{"formula": "cyclododecasulfur (S)", "case": "(010) face", "xc": "r2SCAN+D4", "surface energy [J/m²]": 0.12}
{"formula": "Hf3CrN5", "sg": "#187", "xc": "r²SCAN", "volume [Å³ per atom]": 13.0}
{"formula": "NaSrP", "sg": "P-62m", "xc": "the RPA on a second structure type (on r2SCAN's orbitals)", "relative energy of the half-Heusler form by the RPA [meV per atom]": 21, "absolute RPA energy difference from the half-Heusler form [meV per atom]": 21}
{"formula": "BiK3O4", "sg": "#13", "xc": "HSE06", "calculated least direct gap [eV]": 2.64}
{"formula": "PtIr3Sc3PaSb3Te", "sg": "#160", "case": "(10-11) face", "xc": "r²SCAN", "remark": "may be polar", "surface energy [J/m²]": 1.24}
{"formula": "Zn3Fe3As4", "sg": "#229", "xc": "r2SCAN+rVV10", "largest atomic moment [μB]": 2.01, "magnetisation [T]": 0.00, "size of the spin polarisation at Fermi level [%]": 0.00, "lead of parallel spins over the best other order [meV per magnetic atom]": -107}
{"formula": "MnBaO2", "sg": "#15", "xc": "HSE06", "calculated least direct gap [eV]": 1.71, "calculated band gap with spin-orbit coupling [eV]": 1.53}
{"formula": "Sc2Mg2O5", "sg": "#10", "xc": "r²SCAN", "formation energy [eV per atom]": -3.40}
{"formula": "Cr6Ti3Zr3Ge5Si", "sg": "#189", "case": "(10-12) face", "xc": "r²SCAN", "work function [eV]": 3.49}
{"formula": "Nb8CoN9", "sg": "#187", "xc": "PBEsol", "density [g/cm³]": 7.77, "states at Fermi level [per eV per atom]": 0.16}
{"formula": "CoTh2C2", "sg": "#139", "case": "double counting: fixed, bands: pbesol, kelvin: 600", "xc": "PBEsol+DMFT at 600 K with a fixed double counting", "magnetic ions' share of the states at the poorer edge of the gap by DMFT, taken as 0 if there is no gap or a wide band sets it [%]": 0.00}
{"formula": "Na2S5", "sg": "#62", "xc": "HSE06", "magnetic moment [μB per atom]": 0.00}
{"formula": "Be2GeON2", "sg": "#26", "xc": "r²SCAN", "density [g/cm³]": 4.29, "energy above competing phases [meV/atom]": 41, "cohesive energy [eV/atom]": 5.44}
{"formula": "LaCuAl3", "sg": "I4mm", "xc": "PBEsol", "calculated band gap [eV]": 0.00}
{"formula": "Ca7B2", "sg": "#157", "xc": "r²SCAN", "density [g/cm³]": 1.58, "energy above competing phases [meV/atom]": 104, "cohesive energy [eV/atom]": 3.02, "states at Fermi level [per eV per atom]": 0.45}
{"formula": "Cs3RbCr3GeBr6Cl6", "sg": "R-3m", "xc": "r2SCAN+rVV10", "largest atomic moment [μB]": 3.55, "magnetisation [T]": 0.25, "lead of parallel spins over the best other order [meV per magnetic atom]": 53}
{"formula": "Rh2Ti3", "sg": "#139", "xc": "r²SCAN", "mass that the first step takes up as H2 [%]": 0.58}
{"formula": "IrPtBr7", "sg": "#65", "xc": "r2SCAN+rVV10", "density [g/cm³]": 4.75, "energy above competing phases [meV/atom]": 302, "cohesive energy [eV/atom]": 2.72, "states at Fermi level [per eV per atom]": 0.80}
{"formula": "Ga2GeSb", "sg": "#160", "xc": "r2SCAN+rVV10", "density [g/cm³]": 5.49, "energy above competing phases [meV/atom]": 77, "cohesive energy [eV/atom]": 3.26, "states at Fermi level [per eV per atom]": 0.10}
{"formula": "Zn2CuMnCa2Si2", "sg": "#59", "xc": "r²SCAN", "volume [Å³ per atom]": 18.8}
{"formula": "Ir16Sc6Si7", "sg": "#225", "xc": "r²SCAN", "volume [Å³ per atom]": 14.9}
{"formula": "NiF3", "sg": "#15", "xc": "r2SCAN+U", "density [g/cm³]": 4.50, "energy above competing phases [meV/atom]": 18, "states at Fermi level [per eV per atom]": 0.03}
{"formula": "FeMoCa", "sg": "#63", "xc": "r²SCAN", "volume [Å³ per atom]": 23.4}
{"formula": "B4C", "sg": "#36", "xc": "diffusion Monte Carlo on cohesion (with LDA's fixed nodes, against r2SCAN)", "correction by diffusion Monte Carlo to the cohesive energy [eV per atom]": -0.13}